We ran PBEsol on CuSnBiTe3 (P21/m) and found that its elastic Debye temperature is 151.2 K. When UPO4Cl (Cmcm) is calculated with HSE12s, the largest spin moment on one atom is 1.974 μB. When CsRbNa4Ag6P4 (P2/m) is calculated with PBEsol, the volume is 23 Å³/atom. When SrPdSn (P-62m) is calculated with HSE06, the density of states within about 0.4 eV of the Fermi level is 0.370 states/eV per atom.